Calculated properties

tetragonal CoPd₃ [I4/mmm, No. 139] by HSE → E_f -0.29 eV/atom
monoclinic TaSi₃Ge₄ [Pm, No. 6] by GGA-PBEsol → E_f 0.39 eV/atom
SrCuAgGeSSe3 [P1] by DFT-LDA (remark: doubtful: it includes the strain energy of another functional's geometry) → E_f -0.68 eV/atom
tetragonal ordered Sr₀.₅Ca₀.₅Te [P4/mmm, No. 123] by r²SCAN-L → E_f -1.88 eV/atom
KNaZn2As2 [P-3m1] by r²SCAN+D3(BJ) (remark: doubtful: it includes the strain energy of another functional's geometry) → E_f -0.57 eV/atom
tetragonal NbCoIrSi₂ [I4̄m2, No. 119] by WC (remark: doubtful: it includes the strain energy of another functional's geometry) → E_f -0.56 eV/atom
hexagonal Ti₆GeSi₂ [P6̄2m, No. 189] by PET-OMat-S (machine-learned potential) → E_f -0.64 eV/atom
rhombohedral ordered Mg₀.₂₅Cd₀.₅Zn₀.₂₅Se [R3m, No. 160] by WC → E_f -0.73 eV/atom
monoclinic Ca₂LaTaO₆ [C2/m, No. 12] by r²SCAN+D3(BJ) (remark: doubtful: it includes the strain energy of another functional's geometry) → E_f -3.38 eV/atom
orthorhombic CaTi₂O₄ [Cmcm, No. 63] by HSE → E_f -3.07 eV/atom
rhombohedral Au₂SnSb₂ [R3̄m, No. 166] by r²SCAN → E_f -0.05 eV/atom
W2MoS3Se3 [Cm] by r²SCAN+D3(BJ) → E_f -0.83 eV/atom